DFT results

RPBE//r²SCAN+rVV10 gives H2 adsorbed on a full inhibitor layer of 2,2,6,6-tetramethyl-3,5-heptanedione (enol) (bound by Hthd → C11H19O2* + ½ H2; 1.9 per nm²) on bare Ru(0001) surface (1.57 nm² cell) (remark: r2SCAN+rVV10 missed its lab check on layers' densities and losses) a molecular ΔE_ads (negative for binding) of -0.12 eV.
rev-vdW-DF2//r²SCAN+rVV10 gives W(CO)6 adsorbed on a full inhibitor layer of aniline (bound by aniline → C6H6N* + ½ H2; 2.7 per nm²), less one molecule per cell, on bare W(110) surface (1.48 nm² cell) (remark: not checked against measurements) a molecular ΔE_ads (negative for binding) of -0.49 eV.
r²SCAN+rVV10 predicts that MoCl5 adsorbed on a full inhibitor layer of (dimethylamino)trimethylsilane (bound by SiMe3(NMe2) → SiC5H14N* + ½ H2; 2.0 per nm²), less one molecule per cell, on bare Cu(100) surface (1.01 nm² cell) (remark: not checked against measurements) has a molecular ΔE_ads (negative for binding) of -4.73 eV.
rev-vdW-DF2//r²SCAN+rVV10 gives MoO2Cl2 adsorbed on a full inhibitor layer of butanoic acid (bound by nPrCOOH → C4H7O2* + ½ H2; 5.6 per nm²), less one molecule per cell, on bare TiN(100) (1.78 nm² cell) (remark: not checked against measurements; it binds more strongly between the inhibitors; the adsorbed precursor is ionized, so this holds only at about one per cell) a molecular ΔE_ads (negative for binding) of -0.62 eV.
optB88-vdW//r²SCAN+rVV10 gives HfCl4 adsorbed on a full inhibitor layer of FC6H4NH2 (bound by FC6H4NH2 + OH* → C6H5NF* + H2O; 3.3 per nm²) on a-HfO2 with a surface OH coverage of 6.7 per nm² (1.19 nm² cell) (remark: not checked against measurements; it binds more strongly between the inhibitors; one patch of a glass that a learned potential made) a molecular ΔE_ads (negative for binding) of -0.82 eV.
optB88-vdW//r²SCAN+rVV10 predicts that tricarbonyl(trimethylenemethane)ruthenium adsorbed on Si(110) covered by a monolayer of hydrogen (one atom bound to each uppermost Si) (1.25 nm² cell) (remark: not checked against measurements) has a molecular ΔE_ads (negative for binding) of -0.50 eV.
HSE06-D3(BJ)//r²SCAN+rVV10 predicts that H2 adsorbed on amorphous Si3N4 with 4.3 NH2 and 4.3 NH per nm², carrying the product of N-H* + Ru(dmpd)2 → N-Ru(dmpd)* + Hdmpd (1.16 nm² cell) (remark: not checked against measurements; one patch of a glass that a learned potential made; the precursor's own reaction is doubtful; the slab has a lower form) has a molecular ΔE_ads (negative for binding) of -0.21 eV.
HSE06-D3(BJ)//r²SCAN+rVV10 gives bis(1-dimethylamino-2-propoxo)nickel adsorbed on a full inhibitor layer of (dimethylamino)trimethylsilane (bound by SiMe3(NMe2) + H* → SiC3H9* + C2H7N; 0.7 per nm²) on methylated amorphous SiO2 (a model of SiOCH), with 2.8 Si-CH3 and 1.4 OH per nm² (1.45 nm² cell) (remark: not checked against measurements; one patch of a glass that a learned potential made; the slab may have a lower form) a molecular ΔE_ads (negative for binding) of -0.97 eV.
rev-vdW-DF2//r²SCAN+rVV10 gives bis(ethylcyclopentadienyl)ruthenium adsorbed on a full inhibitor layer of (dimethylamino)trimethylsilane (bound by SiMe3(NMe2) → SiC5H14N* + ½ H2; 2.0 per nm²) on bare W2N(001) isostructural with tetragonal β-Mo2N (1.46 nm² cell) (remark: not checked against measurements; its electronic state is in doubt; the slab has a lower form) a molecular ΔE_ads (negative for binding) of -0.91 eV.
HSE06-D3(BJ)//r²SCAN+rVV10 gives (cyclopentadienyl)indium adsorbed on a full inhibitor layer of (dimethylamino)trimethylsilane (bound by SiMe3(NMe2) + H* → SiC3H9* + C2H7N; 2.7 per nm²) on a-Al2O3 with a surface OH coverage of 7.2 per nm² (1.11 nm² cell) (remark: not checked against measurements; one patch of a glass that a learned potential made; the slab has a lower form) a molecular ΔE_ads (negative for binding) of -0.66 eV.
rev-vdW-DF2//r²SCAN+rVV10 gives tetrakis(dimethylamido)hafnium adsorbed on a full inhibitor layer of (dimethylamino)trimethylsilane (bound by SiMe3(NMe2) → SiC5H14N* + ½ H2; 1.9 per nm²) on bare cubic TaN(100), distorted (1.54 nm² cell) (remark: not checked against measurements; its electronic state is in doubt; the ideal slab's distortion is peculiar to this cell) a molecular ΔE_ads (negative for binding) of -0.85 eV.
rev-vdW-DF2//r²SCAN+rVV10 predicts that tricarbonyl(trimethylenemethane)ruthenium adsorbed on a full inhibitor layer of (dimethylamino)trimethylsilane (bound by SiMe3(NMe2) + H* → SiC3H9* + C2H7N; 2.8 per nm²), less one molecule per cell, on w-CoO(0001) with a bridging OH density of 5.7 × 10¹⁴ cm⁻² (Co native oxide model) (1.40 nm² cell) (remark: not checked against measurements; this method nearly closes the oxide's gap) has a molecular ΔE_ads (negative for binding) of -0.64 eV.
rev-vdW-DF2//r²SCAN+rVV10 gives H2 adsorbed on Cu2O(100) with 5.6 bridging OH per nm² (a model of copper's native oxide), carrying the product of O-H* + MoO2(acac)2 → O-MoO2(acac)* + Hacac (1.43 nm² cell) (remark: not checked against measurements; the precursor's own reaction is doubtful) a molecular ΔE_ads (negative for binding) of -0.09 eV.
r²SCAN+rVV10 predicts that bis(ethylcyclopentadienyl)ruthenium adsorbed on a full inhibitor layer of butanethiol (bound by BuSH + OH* → C4H9S* + H2O; 3.8 per nm²), less one molecule per cell, on native-oxide model for ruthenium consisting of a disordered RuO2 layer on Ru(0001) with 3.8 OH per square nanometre (1.57 nm² cell) (remark: not checked against measurements; its electronic state is in doubt; one patch of a glass that a learned potential made; the reference layer relaxed to a lower form) has a molecular ΔE_ads (negative for binding) of -0.91 eV.
r²SCAN+rVV10 gives Mo(CO)6 adsorbed on bare CoSi2(111), ending in a Si-Co-Si trilayer (1.10 nm² cell) (remark: not checked against measurements; a lower, reacted state exists; includes a rearrangement of the surface; the adsorbed molecule has a nearly broken bond) a molecular ΔE_ads (negative for binding) of -0.99 eV.
optB88-vdW//r²SCAN+rVV10 gives MoCl5 adsorbed on a full inhibitor layer of butanethiol (bound by BuSH → C4H9S* + ½ H2; 5.0 per nm²) on molybdenum (110) surface with an ordered (2×1) oxygen adlayer in three-fold hollows at half-monolayer coverage (1.82 nm² cell) (remark: not checked against measurements; the adsorbed precursor is ionized, so this holds only at about one per cell) a molecular ΔE_ads (negative for binding) of -1.56 eV.
r²SCAN+rVV10 predicts that H2 adsorbed on a-TiO2/O-MoH(C5H5)2* with 4.1 OH nm⁻², formed via O-H* + MoCp2H2 → O-MoH(C5H5)2* + H2 (1.46 nm² cell) (remark: not checked against measurements; one patch of a glass that a learned potential made) has a molecular ΔE_ads (negative for binding) of -0.09 eV.
rev-vdW-DF2//r²SCAN+rVV10 gives tetrakis(ethylmethylamido)hafnium adsorbed on bare Co(0001) surface (1.47 nm² cell) (remark: this method missed its lab check on desorption) a molecular ΔE_ads (negative for binding) of -2.08 eV.
optB88-vdW//r²SCAN+rVV10 predicts that MoO2Cl2 adsorbed on a full inhibitor layer of butylphosphonic acid (bound by BuPO3H2 + OH* → PC4H10O3* + H2O; 1.4 per nm²) on amorphous WO3 with 4.1 OH/nm² (model of the native oxide on W) (1.46 nm² cell) (remark: not checked against measurements; includes a rearrangement of the surface; one patch of a glass that a learned potential made) has a molecular ΔE_ads (negative for binding) of -0.83 eV.
rev-vdW-DF2//r²SCAN+rVV10 predicts that MoO2Cl2 adsorbed on a full inhibitor layer of butanethiol (bound by BuSH → C4H9S* + ½ H2; 7.0 per nm²), less one molecule per cell, on bare Rh(111) surface (0.99 nm² cell) (remark: not checked against measurements; its electronic state is in doubt; r2SCAN+rVV10's magnetism here may be an artefact; the reference layer relaxed to a lower form) has a molecular ΔE_ads (negative for binding) of -0.62 eV.